Simulation summary

Q: What does RPBE on r²SCAN geometries give for the recoil ejection of F from the surface of monoclinic HfO2(-111) with a hydroxylated surface of 2.3 μ1-OH and 2.3 bridging OH per nm², in which 3.1 OH per nm² were replaced by F (momentum imparted along the outward normal to F lying 0.81 Å below the uppermost atom and held to the surface by 2 F-Hf bonds, 1.31 nm² surface cell at 0 K) (remark: not checked against measurements)?
A: The frozen-atom removal energy (to take neutral F far away with every atom frozen) is 6.56 eV.

Q: What does HSE06 on r²SCAN geometries give for the recoil ejection of Cl from the surface of 2×1 reconstructed Si0.5Ge0.5(100) surface, each dimer atom bearing one H, with Cl substituted for H at a density of 1.6 per square nanometre (1.22 nm² slab at 0 K, outermost Cl launched along the outward normal, 1 bond to substrate Si) (remark: not checked against measurements)?
A: The frozen-atom removal energy (to take neutral Cl far away with every atom frozen) is 4.18 eV.

Q: What does PBEsol on r²SCAN geometries give for the recoil ejection of HCl from the surface of amorphous Al2O3 bearing OH, reconstructed and then loaded with 7.2 HCl per square nanometre (outward-normal kick to the whole HCl, not covalently bound to the surface, Cl topmost, 1.11 nm² surface cell at 0 K) (remark: not checked against measurements; a learned potential made the glass)?
A: The frozen-atom removal energy (to take neutral HCl far away with every atom frozen) is 0.40 eV.

Q: What does DFT (r2SCAN) give for the recoil ejection of F from the surface of HF-modified H-Si(110) (originally one H on each top Si, 4.8 HF/nm² added) (1.25 nm² slab at 0 K, outermost F launched along the outward normal, 1 bond to substrate Si) (remark: this method missed its lab check on differences between elements' cohesive energies)?
A: The frozen-atom removal energy (to take neutral F far away with every atom frozen) is 6.70 eV.

Task: estimate the RPBE on r²SCAN geometries result for the recoil ejection of AlCl from the surface of Cl-modified Al(100) (3.1 Cl nm⁻² added to the bare surface) (kick along the outward normal to the group fragment of 1 Al and 1 Cl as a whole, which has 1 Al-Al and 2 Al-Cl bonds to the surface and whose Al lies 1.87 Å below the highest atom, 1.27 nm² cell at 0 K) (remark: the same calculation in r2SCAN missed its lab check on differences between elements' cohesive energies).
Answer: frozen-atom removal energy (to take neutral fragment of 1 Al and 1 Cl far away with every atom frozen) 2.21 eV

Task: estimate the DFT (r2SCAN) result for the recoil ejection of SiF2(OH) from the surface of non-crystalline SiO2 with free OH, rearranged, then with added HF at an areal density of 5.5 nm⁻² (SiF2(OH) recoiling as a unit along the outward normal, bound to the surface by 1 Si–O bond, its Si initially 1.40 Å below the uppermost atom, 1.45 nm² supercell at 0 K) (remark: not checked against measurements; a learned potential made the glass).
Answer: frozen-atom removal energy (to take neutral SiF2(OH) far away with every atom frozen) 7.50 eV